DFT results

Formula	Space group	System	Method	Remark	Result
Hg2Mo2O7 (mercury molybdenum oxide)	P-1, triclinic	Ag_Hg defect (site 2 of 2), 1 in 8	LDA	-	total spin moment m_s of the cell 0.943 μB; highest spin moment of any atom 0.311 μB
ordered Mg0.25Zn0.75O	Cmcm, orthorhombic	neutral V_Zn defect (site 1 of 2), 32-atom cell	r2SCAN	-	total spin moment m_s of the cell 2 μB; highest spin moment of any atom 0.352 μB
Ni-In compound Ni3In	P63/mmc, hexagonal	vanadium atom occupying an In lattice site, 25% V	PBEsol	-	total spin moment m_s of the cell 0.000 μB; highest spin moment of any atom 0.000 μB
Ba6ZrS8 (barium zirconium sulfide)	Fm-3m, cubic	P_S defect (5-fold site), 1 in 16	r2SCAN	-	total spin moment m_s of the cell 1 μB; highest spin moment of any atom 0.521 μB
Rb2SeBr4	I4/mmm, tetragonal	S_Br defect, 1 in 16	r2SCAN+D3(BJ)-ATM	-	total spin moment m_s of the cell 1 μB; highest spin moment of any atom 0.283 μB
Ag2ZnSnS3Te	P1, triclinic	Bi_Te defect, 1 in 5	WC	doubtful: the moment doesn't fit the electron count, so bands are partly filled on this k-mesh	total spin moment m_s of the cell 0.750 μB; highest spin moment of any atom 0.304 μB
ordered Ga2Se1.5Te1.5	Cm, monoclinic	neutral Ga_Te defect (site 2 of 3), 30-atom cell	PBEsol	doubtful	total spin moment m_s of the cell 0.244 μB; highest spin moment of any atom 0.025 μB
Y2Sc3GaN6 (yttrium scandium gallium nitride)	C2/m, monoclinic	neutral V_Sc defect (site 1 of 2), 36-atom cell	DD-RSH-CAM	doubtful	total spin moment m_s of the cell 1 μB
KCdCO3F	P-6c2, hexagonal	neutral V_Cd defect, 42-atom cell	r2SCAN	doubtful: the moment doesn't fit the electron count, so bands are partly filled on this k-mesh	total spin moment m_s of the cell 1.351 μB; highest spin moment of any atom 0.144 μB
lithium hexafluorostannate (Li2SnF6)	P42/mnm, tetragonal	neutral V_F defect (site 1 of 2), 36-atom cell	PBEsol	-	total spin moment m_s of the cell 1 μB; highest spin moment of any atom 0.371 μB
PbGe2Br6	R-3m	neutral Br vacancy (site 1 of 3), 36-atom cell	LDA	doubtful: the moment doesn't fit the electron count, so bands are partly filled on this k-mesh	total spin moment m_s of the cell 0.557 μB; highest spin moment of any atom 0.135 μB
MgCd4Te5	R3m	Bi substituting for Te (site 4 of 5), 1 in 20	r2SCAN	doubtful: the moment doesn't fit the electron count, so bands are partly filled on this k-mesh	total spin moment m_s of the cell 0.778 μB; highest spin moment of any atom 0.231 μB
Li2MgI4 (lithium magnesium iodide)	Cmmm, orthorhombic	Te_I defect (5-fold site), 1 in 16	r2SCAN	-	total spin moment m_s of the cell 1 μB; highest spin moment of any atom 0.489 μB
Li4Sr3Si2N6	C2/m	neutral Si vacancy, 45-atom cell	PBEsol	doubtful: the moment doesn't fit the electron count, so bands are partly filled on this k-mesh	total spin moment m_s of the cell 3.511 μB; highest spin moment of any atom 0.702 μB
BaHfN2 (barium hafnium nitride)	P4/nmm, tetragonal	Ta_Hf defect, 1 in 8	LDA	doubtful	total spin moment m_s of the cell 0.322 μB; highest spin moment of any atom 0.057 μB
FrRb2Ag3As2 (francium rubidium silver arsenide)	R-3m, rhombohedral	Si_As defect, 1 in 8	r2SCAN	-	total spin moment m_s of the cell 1 μB; highest spin moment of any atom 0.243 μB
CsAgPbF6 (cesium silver lead fluoride)	P312, trigonal	Ga_Pb defect, 16.7% Ga	GAM	doubtful: the moment doesn't fit the electron count, so bands are partly filled on this k-mesh	total spin moment m_s of the cell 0.897 μB; highest spin moment of any atom 0.175 μB
Ba2UZnO6	Fm-3m	V substituting for U, 1 in 4	PBEsol	doubtful	total spin moment m_s of the cell 1 μB
Mg2MnO3 (magnesium manganese oxide)	Immm, orthorhombic	Al_Mn defect, 1 in 6	PBEsol	doubtful: it relaxed to a cell whose proportions differ from the given one's by over 8%	total spin moment m_s of the cell 4.45 μB; highest spin moment of any atom 4.068 μB
Co-Ni-Cu compound CoNiCu2	P3m1, trigonal	neutral V_Ni defect, 36-atom cell	r2SCAN+rVV10	doubtful	total spin moment m_s of the cell 22.07 μB
orthorhombic bismuth chromite	-	Sn_Bi defect, 1 in 8	r2SCAN	not the ground state	total spin moment m_s of the cell 23 μB; highest spin moment of any atom 2.551 μB
YZnPS	-	As substituting for S in a sheet, 1 in 8	PBEsol	doubtful: the moment doesn't fit the electron count, so bands are partly filled on this k-mesh	total spin moment m_s of the cell 0.587 μB; highest spin moment of any atom 0.227 μB
magnesium orthosilicate (Mg2SiO4)	P-3m1, trigonal	As_Si defect, 1 in 6	PBEsol	-	total spin moment m_s of the cell 1 μB; highest spin moment of any atom 0.255 μB
Cd2HgZn3S6 (cadmium mercury zinc sulfide)	P3m1, trigonal	Cl_S defect (next to 1 Hg and 3 Zn), 1 in 18	HSE06	doubtful: a missing or small moment may come from starting with too little spin, or none	total spin moment m_s of the cell 0.000 μB; highest spin moment of any atom 0.000 μB